Relaxed structures from a DFT study of an O vacancy near the interface of amorphous Y2O3 on amorphous SiO2

They can include metastable forms and reference structures, such as a clean host or a free molecule. Learned potentials proposed many of the starting structures, and made any amorphous part.

A periodic cell (O129Si35Y40), relaxed in r2SCAN:
204
Lattice="11 0 0 0 11 0 0 0 24.2653" pbc="T T T"
Si 1.244 5.886 0.149
Y 9.08 6.691 0.416
Y 7.317 9.638 0.444
O 10.417 2.286 0.533
O 10.789 5.257 0.497
Si 4.286 0.878 0.591
O 6.969 7.536 0.63
O 1.264 7.428 0.69
O 5.693 0.264 1.024
O 8.739 0.261 1.005
O 2.405 5.177 1.036
O 5.522 4.561 1.219
Y 5.139 6.674 1.154
O 9.162 8.58 1.447
O 3.294 1.557 1.717
O 7.952 3.064 1.681
O 3.827 8.369 1.693
O 0.812 0.062 1.881
Y 3.755 3.723 2.094
Y 10.088 3.963 2.269
O 8.645 5.832 2.338
Y 7.143 1.073 2.629
O 6.848 9.644 2.586
Y 2.095 7.059 2.807
Y 10.16 9.987 2.774
O 5.558 2.659 3.101
Y 7.651 7.735 3.142
Y 6.938 4.421 3.203
O 5.893 6.444 3.289
Y 1.877 1.058 3.46
O 0.474 2.826 3.556
Y 4.815 9.429 3.65
O 3.322 5.186 3.662
O 0.745 8.607 3.723
O 0.514 5.711 3.757
O 8.882 0.513 3.931
O 8.808 3.817 4.364
O 6.065 0.339 4.474
O 3.384 7.908 4.465
O 9.049 8.774 4.455
O 3.315 10.745 4.467
O 2.952 2.535 4.869
Y 10.436 7.176 4.945
Y 1.681 4.339 5.029
Y 9.961 2.036 5.099
Y 5.091 2.162 5.182
Y 4.588 6.19 5.194
O 6.322 8.403 5.225
O 0.649 0.347 5.283
O 6.01 4.289 5.378
Y 1.968 9.327 5.443
Y 7.622 10.268 5.417
O 9.135 6.253 6.402
Y 7.946 4.429 6.525
O 2.963 5.428 6.536
O 8.237 2.079 6.556
O 0.469 3.01 6.553
O 0.693 7.813 6.614
Y 2.111 1.426 6.743
O 4.299 1.492 7.177
O 4.172 8.178 7.351
Y 6.384 7.982 7.458
O 2.141 10.367 7.529
O 6.614 10.441 7.459
O 6.653 5.852 7.939
Y 2.35 7.009 7.977
Y 7.648 1.182 8.419
Y 9.98 6.715 8.371
O 8.961 8.881 8.365
Y 0.039 9.984 8.352
Y 4.345 10.28 8.406
Y 10.935 3.232 8.643
O 9.078 4.464 8.602
Y 4.292 2.896 8.834
O 0.849 5.306 8.771
O 9.899 1.151 8.962
O 2.08 2.206 8.953
O 0.583 8.113 9.188
O 6.508 2.912 9.309
O 5.854 8.723 9.511
Y 7.247 4.942 9.83
O 4.604 1.087 9.919
O 8.622 6.864 10.324
O 2.798 7.018 10.279
Y 7.821 9.066 10.294
O 3.245 9.734 10.348
O 0.699 10.62 10.354
O 7.714 0.228 10.489
O 3.663 4.171 10.604
Y 1.7 5.247 10.731
Y 2.542 0.807 10.848
Y 9.874 0.706 11.14
O 5.553 5.99 11.083
Y 1.322 8.62 11.122
Y 4.585 8.067 11.179
Y 6.142 1.563 11.522
O 10.983 6.492 11.501
O 9.758 9.431 11.611
Si 4.699 4.769 11.74
Si 9.395 6.389 11.686
O 8.699 4.909 11.853
O 8.289 2.297 12.061
O 5.699 3.6 12.147
O 0.8 1.549 12.237
Si 0.426 3.132 12.231
O 6.418 9.063 12.385
O 4.111 0.932 12.58
O 3.051 8.445 12.831
Si 8.721 3.604 12.884
O 1.667 4.071 12.902
O 3.719 5.474 12.917
O 8.927 7.332 12.948
Si 9.539 8.837 13.094
O 10.248 3.4 13.361
O 0.026 8.709 13.745
Si 2.393 5.197 13.826
Si 6.889 9.732 13.78
O 8.534 9.866 13.835
O 6.233 0.27 13.859
Si 4.573 0.496 14.042
O 1.358 6.453 13.997
O 7.836 4.024 14.15
Si 3.445 8.636 14.373
O 4.084 10.083 14.612
Si 0.847 7.771 14.81
O 4.459 7.486 14.934
O 6.587 8.902 15.141
O 4.113 1.566 15.164
O 6.823 6.281 15.164
O 2.691 4.753 15.339
O 2.124 8.589 15.314
Si 7.347 4.791 15.466
Si 5.915 7.52 15.654
O 0.077 4.252 15.939
O 6.109 3.953 16.064
O 10.936 7.514 16.107
Si 1.631 4.158 16.41
O 1.956 2.591 16.48
O 8.579 4.828 16.534
Si 3.339 1.779 16.57
O 9.37 2.314 16.819
Si 9.826 3.863 16.9
O 2.865 0.414 17.283
O 6.863 1.697 17.293
O 5.803 7.47 17.288
Si 5.907 3.03 17.359
O 4.353 2.654 17.472
Si 10.562 7.898 17.634
O 9.063 8.493 17.626
O 1.725 4.969 17.819
Si 8.387 1.573 17.875
O 4.163 9.33 17.957
O 8.941 0.082 18.101
O 6.781 9.732 18.085
Si 5.578 8.685 18.346
O 10.353 4.055 18.433
O 0.515 8.96 18.407
O 10.641 6.565 18.505
Si 8.329 9.646 18.482
Si 3.441 10.638 18.562
O 6.352 3.867 18.676
Si 0.433 5.197 18.802
O 4.497 0.637 19.267
O 8.376 2.315 19.321
O 2.382 10.159 19.68
Si 7.173 3.217 19.916
Si 1.092 9.218 19.907
O 5.604 8.441 19.952
O 8.473 9.282 20.066
O 0.903 5.226 20.333
Si 5.001 1.135 20.714
O 6.152 2.265 20.722
O 1.381 7.82 20.695
O 0.041 10.059 20.818
O 7.749 4.379 20.854
O 3.305 6.054 21.019
Si 1.723 6.308 21.218
O 8.398 6.906 21.316
Si 5.457 9.209 21.404
O 5.65 10.826 21.374
O 3.755 1.795 21.497
Si 8.293 8.51 21.456
O 5.893 6.109 21.618
Si 7.44 5.663 21.78
Si 4.4 5.805 22.188
O 4.159 8.827 22.169
O 6.894 8.874 22.216
Si 10.69 10.041 22.405
O 4.445 4.189 22.497
O 9.421 8.97 22.565
Si 3.667 2.785 22.783
O 1.34 6.078 22.767
O 10.21 0.479 23.011
O 8.031 1.881 23.318
O 7.79 5.271 23.303
O 0.999 9.77 23.257
O 2.238 2.761 23.431
O 4.054 6.618 23.516
O 4.759 2.183 23.912
Y 2.863 8.72 23.91
Y 6.809 3.42 24.1
O 3.307 10.904 24.061
Y 1.226 0.957 24.249
Si 9.272 1.349 24.153

A periodic cell (O129Si35Y40, charge -1, net moment 1 μB), relaxed in r2SCAN:
204
Lattice="11 0 0 0 11 0 0 0 24.2653" pbc="T T T"
Si 1.255 5.866 0.165
Y 9.082 6.674 0.424
Y 7.329 9.634 0.436
O 10.446 2.279 0.54
O 10.795 5.249 0.509
Si 4.315 0.895 0.552
O 6.975 7.525 0.594
O 1.289 7.412 0.694
O 5.738 0.316 0.981
O 8.756 0.258 0.98
O 2.414 5.142 1.041
O 5.519 4.547 1.224
Y 5.152 6.669 1.161
O 9.168 8.578 1.427
O 3.318 1.589 1.662
O 7.96 3.056 1.676
O 3.841 8.362 1.69
O 0.858 0.055 1.864
Y 3.773 3.73 2.166
Y 10.097 3.953 2.313
O 8.642 5.832 2.34
O 6.827 9.63 2.547
Y 7.165 1.059 2.642
Y 2.119 7.07 2.82
Y 10.195 9.988 2.754
O 5.583 2.647 3.118
Y 7.655 7.735 3.137
Y 6.95 4.418 3.21
O 5.897 6.445 3.285
Y 1.912 1.089 3.443
O 0.481 2.825 3.582
O 3.321 5.23 3.678
O 0.765 8.614 3.705
Y 4.866 9.437 3.711
O 0.517 5.715 3.754
O 8.918 0.504 3.899
O 8.818 3.795 4.342
O 9.072 8.76 4.406
O 6.14 0.328 4.498
O 3.399 7.936 4.475
O 3.373 10.782 4.466
O 3.002 2.576 4.831
Y 10.458 7.191 4.948
Y 1.678 4.342 5.029
O 0.741 0.381 5.197
Y 9.935 1.984 5.164
Y 5.151 2.141 5.206
Y 4.597 6.22 5.224
O 6.365 8.365 5.247
O 5.997 4.326 5.363
Y 1.97 9.377 5.421
Y 7.734 10.243 5.462
O 9.16 6.257 6.395
O 8.099 2.233 6.55
Y 7.917 4.466 6.523
O 2.943 5.456 6.537
O 0.465 3.008 6.56
O 0.705 7.874 6.59
Y 2.117 1.447 6.725
O 4.287 1.514 7.172
O 4.168 8.188 7.362
Y 6.442 8.007 7.495
O 2.093 10.4 7.522
O 6.536 10.44 7.451
O 6.646 5.846 7.971
Y 2.319 7.04 7.958
Y 10.951 10.012 8.267
Y 7.708 1.129 8.352
Y 9.918 6.702 8.396
O 8.765 8.732 8.388
Y 4.344 10.275 8.384
O 9.068 4.486 8.626
Y 10.932 3.248 8.653
Y 4.297 2.894 8.837
O 0.839 5.322 8.779
O 9.887 1.241 9.027
O 2.079 2.237 8.953
O 0.496 8.135 9.155
O 6.508 2.866 9.376
O 5.82 8.737 9.541
O 4.566 1.077 9.905
Y 7.242 4.917 9.853
O 2.756 7.035 10.261
O 3.201 9.731 10.344
O 0.653 10.637 10.305
O 8.594 6.835 10.383
Y 7.778 9.028 10.355
O 7.715 0.201 10.482
O 3.662 4.176 10.616
Y 1.694 5.25 10.725
Y 2.511 0.804 10.812
Y 9.855 0.703 11.148
O 5.54 6.001 11.094
Y 1.267 8.643 11.065
Y 4.535 8.07 11.172
Y 6.144 1.58 11.454
O 10.976 6.484 11.521
O 9.769 9.406 11.633
Si 4.698 4.774 11.75
Si 9.391 6.368 11.725
O 8.704 4.885 11.897
O 8.28 2.275 12.093
O 0.806 1.541 12.239
Si 0.428 3.123 12.237
O 5.705 3.612 12.163
O 6.385 9.044 12.417
O 4.116 0.933 12.557
O 3.015 8.438 12.836
Si 8.726 3.575 12.912
O 1.664 4.065 12.918
O 3.714 5.478 12.929
O 8.933 7.315 12.991
Si 9.536 8.826 13.119
O 10.254 3.365 13.384
Si 2.388 5.196 13.831
O 0.009 8.717 13.799
Si 6.873 9.731 13.794
O 8.518 9.86 13.838
O 6.226 0.267 13.879
Si 4.567 0.498 14.019
O 1.349 6.448 14.011
O 7.849 3.998 14.186
Si 3.434 8.638 14.366
O 4.071 10.087 14.596
Si 0.85 7.766 14.826
O 4.456 7.49 14.929
O 4.089 1.563 15.148
O 6.819 6.276 15.162
O 6.585 8.901 15.162
O 2.688 4.755 15.349
O 2.128 8.582 15.331
Si 7.343 4.788 15.477
Si 5.909 7.516 15.65
O 0.068 4.261 15.948
O 6.097 3.96 16.075
O 10.959 7.481 16.134
Si 1.624 4.162 16.414
O 1.944 2.593 16.485
Si 3.325 1.773 16.557
O 8.567 4.832 16.558
O 9.37 2.318 16.818
Si 9.82 3.868 16.909
O 2.853 0.411 17.28
O 6.86 1.698 17.288
O 5.8 7.454 17.288
Si 5.895 3.024 17.359
O 4.343 2.642 17.462
Si 10.571 7.89 17.646
O 9.078 8.497 17.614
O 1.719 4.972 17.825
Si 8.384 1.576 17.871
O 4.17 9.327 17.926
O 8.936 0.084 18.1
O 6.787 9.719 18.074
Si 5.579 8.678 18.335
O 10.352 4.055 18.442
O 0.526 8.955 18.411
O 10.632 6.565 18.534
Si 8.335 9.642 18.473
Si 3.45 10.629 18.545
O 6.33 3.857 18.681
Si 0.431 5.196 18.815
O 4.521 0.619 19.24
O 8.376 2.325 19.311
O 2.405 10.139 19.674
Si 7.168 3.216 19.916
O 5.593 8.444 19.94
Si 1.104 9.214 19.912
O 8.483 9.268 20.053
O 0.91 5.22 20.341
Si 5 1.129 20.694
O 6.168 2.242 20.716
O 1.369 7.816 20.703
O 7.738 4.388 20.841
O 0.059 10.072 20.811
O 3.307 6.077 21.015
Si 1.723 6.306 21.232
O 8.403 6.903 21.328
O 3.744 1.813 21.433
Si 5.452 9.201 21.4
O 5.623 10.82 21.376
Si 8.302 8.509 21.453
O 5.896 6.125 21.619
Si 7.437 5.662 21.788
Si 4.4 5.814 22.185
O 4.162 8.801 22.168
O 6.899 8.883 22.197
Si 10.707 10.047 22.402
O 4.439 4.195 22.453
O 9.432 8.982 22.549
Si 3.665 2.789 22.736
O 1.345 6.061 22.775
O 10.237 0.487 23.001
O 1.014 9.76 23.25
O 8.076 1.908 23.295
O 7.786 5.25 23.301
O 2.231 2.755 23.367
O 4.053 6.606 23.523
O 4.771 2.174 23.832
Y 2.877 8.714 23.931
O 3.339 10.898 24.044
Si 9.297 1.358 24.147
Y 6.813 3.396 24.116
Y 1.254 0.962 24.244

A periodic cell (O129Si35Y40, charge +1, net moment 1 μB), relaxed in r2SCAN:
204
Lattice="11 0 0 0 11 0 0 0 24.2653" pbc="T T T"
Si 1.237 5.928 0.157
Y 9.078 6.695 0.38
Y 7.304 9.638 0.443
O 10.394 2.292 0.515
O 10.794 5.264 0.483
Si 4.27 0.864 0.601
O 1.233 7.462 0.718
O 6.956 7.543 0.652
O 8.729 0.258 1.006
O 2.416 5.234 1.032
O 5.658 0.221 1.059
Y 5.117 6.67 1.139
O 5.515 4.558 1.201
O 9.159 8.573 1.428
O 3.281 1.549 1.723
O 7.936 3.052 1.665
O 3.821 8.378 1.688
O 0.788 0.075 1.874
Y 3.736 3.723 2.043
Y 10.062 3.951 2.221
O 8.629 5.806 2.288
Y 7.132 1.072 2.623
O 6.876 9.649 2.618
Y 2.088 7.084 2.807
Y 10.146 9.979 2.754
O 5.535 2.656 3.084
Y 7.655 7.705 3.101
Y 6.918 4.409 3.176
O 5.887 6.434 3.275
Y 1.865 1.056 3.451
O 0.468 2.841 3.53
O 3.321 5.177 3.642
Y 4.806 9.436 3.614
O 0.753 8.643 3.749
O 0.513 5.752 3.771
O 8.875 0.506 3.942
O 8.783 3.813 4.352
O 9.041 8.745 4.433
O 6.063 0.352 4.482
O 3.388 7.919 4.464
O 3.325 10.761 4.466
O 2.926 2.53 4.876
Y 1.676 4.352 4.99
Y 10.455 7.207 4.974
Y 9.957 2.045 5.067
Y 5.057 2.162 5.154
Y 4.586 6.184 5.16
O 6.298 8.374 5.231
O 0.662 0.369 5.304
O 6.002 4.279 5.376
Y 7.605 10.218 5.372
Y 1.991 9.346 5.453
O 9.166 6.253 6.428
O 0.472 3.03 6.517
Y 7.946 4.445 6.499
O 2.941 5.447 6.526
Y 2.106 1.444 6.734
O 8.361 2.175 6.651
O 0.694 7.875 6.663
O 4.292 1.515 7.191
Y 6.349 7.973 7.447
O 4.143 8.198 7.365
O 6.64 10.439 7.447
O 2.152 10.402 7.561
O 6.635 5.849 7.942
Y 2.348 7.007 7.974
Y 7.658 1.181 8.412
Y 9.975 6.718 8.399
O 8.994 8.881 8.398
Y 0.067 9.955 8.374
Y 4.343 10.285 8.4
Y 10.887 3.225 8.535
O 9.075 4.493 8.638
Y 4.286 2.908 8.84
O 0.842 5.274 8.805
O 9.907 1.168 9.017
O 2.038 2.263 9.001
O 0.598 8.094 9.235
O 6.499 2.893 9.351
O 5.842 8.719 9.506
Y 7.235 4.947 9.823
O 4.581 1.085 9.915
O 2.794 6.975 10.317
Y 7.811 9.055 10.281
O 3.24 9.72 10.348
O 8.612 6.856 10.357
O 0.7 10.617 10.419
O 7.704 0.228 10.49
O 3.658 4.125 10.684
Y 1.717 5.227 10.727
Y 2.553 0.8 10.832
O 5.54 5.981 11.091
Y 9.833 0.667 11.152
Y 4.591 8.069 11.186
Y 1.326 8.609 11.163
Y 6.137 1.57 11.503
O 10.982 6.418 11.527
O 9.732 9.398 11.604
Si 9.391 6.37 11.708
Si 4.719 4.757 11.779
O 8.718 4.874 11.863
O 8.336 2.276 12.107
O 0.735 1.664 12.189
O 5.75 3.607 12.169
O 6.416 9.058 12.38
O 4.085 0.972 12.577
Si 0.453 3.174 12.589
O 3.057 8.466 12.835
Si 8.657 3.61 12.927
O 3.755 5.464 12.973
O 8.939 7.305 12.978
O 1.708 4.069 13.081
Si 9.525 8.823 13.098
O 10.18 3.458 13.516
O 0.028 8.723 13.724
O 6.231 0.289 13.815
Si 6.88 9.745 13.769
O 8.527 9.866 13.827
Si 2.459 5.274 13.929
Si 4.577 0.531 14.033
O 1.389 6.499 14.008
O 7.755 4.043 14.16
Si 3.441 8.677 14.378
O 4.084 10.122 14.602
Si 0.847 7.815 14.82
O 4.44 7.517 14.942
O 6.565 8.938 15.138
O 4.14 1.601 15.161
O 6.814 6.325 15.158
O 2.114 8.653 15.31
Si 7.321 4.836 15.488
O 2.718 4.865 15.452
Si 5.901 7.555 15.66
O 0.098 4.302 15.99
O 6.081 4.023 16.105
O 10.929 7.55 16.104
O 1.973 2.624 16.42
Si 1.648 4.193 16.477
O 8.584 4.866 16.513
Si 3.351 1.807 16.564
O 9.37 2.354 16.82
Si 9.82 3.904 16.921
O 2.866 0.449 17.276
O 6.86 1.739 17.272
O 5.788 7.497 17.289
Si 5.899 3.065 17.38
O 4.344 2.686 17.481
Si 10.559 7.924 17.639
O 9.056 8.506 17.635
Si 8.38 1.595 17.865
O 1.727 4.931 17.918
O 4.153 9.363 17.956
O 8.931 0.099 18.067
O 6.771 9.755 18.077
Si 5.566 8.713 18.348
O 0.515 8.989 18.398
O 10.309 4.09 18.465
O 10.658 6.586 18.497
Si 8.319 9.67 18.477
Si 3.436 10.674 18.562
O 6.349 3.881 18.703
Si 0.406 5.21 18.852
O 4.494 0.668 19.27
O 8.362 2.305 19.323
O 2.369 10.203 19.674
Si 7.174 3.217 19.933
O 5.594 8.46 19.949
Si 1.093 9.243 19.9
O 8.453 9.319 20.065
O 0.842 5.259 20.39
Si 4.993 1.151 20.726
O 6.146 2.28 20.747
O 1.408 7.844 20.673
O 0.029 10.063 20.813
O 7.771 4.375 20.863
O 3.287 6.021 21.017
Si 1.717 6.338 21.227
O 8.382 6.923 21.287
Si 8.273 8.526 21.445
Si 5.44 9.222 21.403
O 5.637 10.838 21.381
O 3.744 1.805 21.513
O 5.884 6.097 21.576
Si 7.435 5.675 21.758
Si 4.401 5.797 22.173
O 4.132 8.842 22.153
O 6.875 8.876 22.218
Si 10.674 10.043 22.399
O 4.465 4.186 22.521
O 9.404 8.974 22.559
Si 3.674 2.786 22.804
O 1.348 6.164 22.785
O 10.194 0.481 23.005
O 8.001 1.862 23.316
O 7.773 5.298 23.289
O 0.982 9.774 23.253
O 2.255 2.782 23.478
O 4.07 6.631 23.491
O 4.765 2.167 23.928
Y 2.845 8.725 23.895
Si 9.252 1.343 24.144
Y 6.8 3.431 24.069
O 3.287 10.906 24.058
Y 1.211 0.962 24.239

A periodic cell (O129Si35Y40, charge +2), relaxed in r2SCAN:
204
Lattice="11 0 0 0 11 0 0 0 24.2653" pbc="T T T"
Si 1.243 5.87 0.143
Y 9.117 6.675 0.403
O 10.412 2.251 0.508
O 10.799 5.211 0.483
Y 7.326 9.613 0.455
Si 4.277 0.816 0.613
O 1.234 7.409 0.697
O 6.981 7.531 0.709
O 8.742 0.233 1.011
O 2.412 5.19 1.043
O 5.642 0.152 1.114
Y 5.141 6.63 1.121
O 5.528 4.52 1.194
O 9.189 8.553 1.436
O 3.289 1.523 1.725
O 7.945 3.038 1.654
O 3.836 8.331 1.676
O 0.8 0.047 1.877
Y 3.746 3.701 2.035
Y 10.065 3.902 2.206
O 8.669 5.78 2.324
Y 7.156 1.07 2.611
O 6.937 9.641 2.656
Y 2.103 7.035 2.794
Y 10.164 9.951 2.761
O 5.538 2.642 3.088
Y 7.665 7.67 3.1
Y 6.932 4.378 3.185
O 5.899 6.396 3.274
Y 1.867 1.058 3.435
O 0.487 2.837 3.541
Y 4.818 9.429 3.558
O 3.337 5.141 3.665
O 0.548 5.729 3.792
O 0.767 8.592 3.752
O 8.896 0.487 3.934
O 6.057 0.34 4.45
O 8.744 3.727 4.363
O 3.332 10.749 4.432
O 3.408 7.908 4.451
O 9.056 8.694 4.458
O 2.91 2.503 4.92
Y 1.685 4.337 5.031
Y 10.461 7.155 4.974
Y 9.993 2.024 5.07
Y 5.035 2.119 5.13
Y 4.615 6.184 5.147
O 6.298 8.349 5.218
O 0.655 0.312 5.292
Y 7.609 10.206 5.3
O 5.986 4.24 5.432
Y 2.015 9.341 5.399
O 9.343 6.011 6.422
O 0.498 3.003 6.569
Y 7.929 4.324 6.555
O 2.935 5.535 6.561
Y 2.069 1.395 6.748
O 8.481 2.106 6.677
O 0.595 7.974 6.739
O 4.273 1.41 7.172
Y 6.418 8.068 7.438
O 4.162 8.27 7.407
O 6.649 10.472 7.389
O 2.088 10.335 7.569
O 6.841 5.998 7.947
Y 2.354 7.129 7.953
Y 10.92 9.803 8.079
O 8.853 8.734 8.27
Y 7.631 1.171 8.36
Y 9.93 6.615 8.389
Y 4.337 10.345 8.365
Y 10.952 3.183 8.642
Y 4.361 2.943 8.676
O 6.555 3.108 8.766
O 9.141 4.448 8.779
O 0.863 5.368 8.823
O 10.057 0.923 8.963
O 2.144 2.252 8.956
O 0.48 8.3 9.438
O 5.885 8.818 9.527
Y 7.206 4.937 9.763
O 4.796 1.205 9.9
O 2.818 7.119 10.272
Y 7.892 9.086 10.254
O 7.751 0.269 10.448
O 8.695 6.818 10.428
O 3.255 9.953 10.357
O 3.656 4.117 10.569
Y 1.85 5.337 10.651
Y 2.733 1.091 10.874
Y 9.875 0.862 11.142
O 0.047 2.998 11.111
O 5.5 6.003 11.06
Y 4.647 8.115 11.15
Y 1.458 9.026 11.243
O 0.913 0.115 11.382
Y 6.171 1.391 11.624
O 9.766 9.49 11.561
Si 4.722 4.724 11.684
O 10.695 5.532 11.785
Si 9.178 6.214 11.832
O 5.781 3.551 11.921
O 8.209 4.923 12.065
O 8.216 2.228 12.183
Si 10.988 3.971 12.383
O 6.492 9.092 12.363
O 4.147 1.023 12.69
O 3.143 8.502 12.812
O 1.511 4.151 12.929
O 3.713 5.334 12.893
Si 8.332 3.572 13.031
O 9.094 7.331 12.99
Si 9.616 8.889 13.044
O 9.913 3.628 13.503
O 0.131 8.775 13.643
Si 2.389 5.236 13.834
Si 6.951 9.716 13.789
O 8.594 9.855 13.838
O 6.282 0.257 13.87
O 1.397 6.533 13.901
Si 4.636 0.524 14.14
O 7.437 3.782 14.322
Si 3.502 8.662 14.371
O 4.135 10.102 14.651
Si 0.882 7.837 14.771
O 4.487 7.477 14.889
O 6.825 6.26 15.116
O 6.624 8.874 15.123
O 4.234 1.573 15.29
O 2.642 4.784 15.334
O 2.17 8.617 15.289
Si 7.213 4.77 15.588
Si 5.932 7.5 15.642
O 0.066 4.21 15.934
O 10.937 7.59 16.035
O 1.98 2.56 16.396
Si 1.618 4.12 16.415
O 5.953 4.154 16.353
O 8.562 4.804 16.485
Si 3.357 1.772 16.651
O 9.333 2.302 16.823
Si 9.802 3.844 16.897
O 2.869 0.406 17.338
O 6.813 1.796 17.34
O 5.796 7.435 17.263
O 4.276 2.672 17.62
Si 5.823 3.09 17.551
Si 10.588 7.92 17.598
O 9.09 8.511 17.615
O 1.723 4.893 17.832
Si 8.343 1.59 17.9
O 4.153 9.293 17.953
O 8.876 0.089 18.097
O 6.769 9.684 18.06
Si 5.569 8.643 18.341
O 10.316 4.059 18.425
O 10.679 6.552 18.407
O 0.56 8.95 18.385
Si 8.314 9.634 18.479
Si 3.462 10.603 18.598
Si 0.42 5.18 18.792
O 6.279 3.848 18.9
O 4.553 0.568 19.301
O 8.379 2.312 19.35
O 2.401 10.136 19.715
O 5.603 8.386 19.94
Si 1.111 9.186 19.904
Si 7.184 3.144 20.049
O 8.447 9.26 20.061
O 0.858 5.221 20.328
O 1.414 7.784 20.674
Si 5.019 1.048 20.771
O 6.211 2.134 20.837
O 0.031 10.003 20.803
O 7.777 4.273 21.014
O 3.295 5.944 21.016
Si 1.724 6.271 21.21
O 8.404 6.855 21.267
Si 8.285 8.459 21.439
Si 5.444 9.114 21.412
O 5.623 10.73 21.446
O 3.763 1.736 21.518
O 5.894 6.056 21.587
Si 7.444 5.644 21.8
O 4.129 8.722 22.143
Si 4.409 5.733 22.173
O 6.883 8.774 22.222
Si 10.678 9.994 22.39
O 4.505 4.118 22.515
O 9.41 8.921 22.555
Si 3.705 2.723 22.805
O 1.343 6.078 22.766
O 10.197 0.433 22.999
O 0.99 9.734 23.243
O 8.01 1.827 23.323
O 7.768 5.327 23.348
O 2.288 2.733 23.484
O 4.063 6.547 23.5
O 4.796 2.101 23.932
Y 2.846 8.674 23.883
Y 6.813 3.411 24.046
Si 9.267 1.305 24.137
O 3.297 10.854 24.069
Y 1.224 0.917 24.225
